Simulation summary

r2SCAN predicts that HfTaCN [R-3m, No. 166] has a theoretical band gap of 0.0 eV. r2SCAN gives BaAu₃Ge(100) [I4mm, No. 107] (4.7 Å slab) a surface energy of 0.7 J/m2. PBEsol gives Co₆BSnPb [F-43m, No. 216] a Poisson's ratio (Hill average) of 0.302, a longitudinal speed of sound in a polycrystal of 5.406 km/s, a transverse speed of sound in a polycrystal of 2.878 km/s and an elastic Debye temperature of 420.6 K. r²SCAN-L predicts that Hᵢ⁰ in Hf₆N₅ [C2/m, No. 12] (calculated in a cell of 33 atoms) has a density of states within about 0.4 eV of the Fermi level of 0.339 states/eV per atom. PBEsol predicts that a neutral Li vacancy in Li2HgSiSe4 [I-42m] (32-atom cell, from the pure elements) has a formation energy of 3.0 eV. HSE06 predicts that a (11-20) film of BaPdAs (about 9 Å thick, with Co for the outermost Pd) has a work function of 3.1 eV. r²SCAN+SOC predicts that Cd_Li in LiNi₂P₂ [I4/mmm, No. 139] (1 out of 5) has a density of states within about 0.4 eV of the Fermi level of 0.477 states/eV per atom. PBEsol predicts that the (010) surface of Ca2O2Cl3 [C2/m] (8.0 Å film) (remark: doubtful: the gap is so narrow that the bands may be crossed or inverted) has a theoretical smallest direct gap of 0.114 eV. HSE06 gives Sr₄IrO₆ [R-3c, No. 167] a theoretical widest gap near the Fermi level of 2.333 eV, a theoretical gap between filled and empty levels of 1.102 eV and a largest spin moment on one atom of 0.695 μB. HSE06 gives K₂HSBr(010) [P2₁/m, No. 11] (14.4 Å slab) an electron affinity of 1.5 eV. PBEsol predicts that the (11-20) surface of Ta2MoN3 [P-6m2] (5.8 Å film) has a density of states within about 0.2 eV of the Fermi level of 0.605 states/eV per atom. r2SCAN gives Cl_S in CsYbS₂ [P6₃/mmc, No. 194] (1 out of 16) a lattice constant a of 4.070 Å, a lattice constant c of 15.98 Å, a mean distance from the doped site to its 3 nearest neighbours of 2.883 Å and a change in volume per atom of 0.572 %.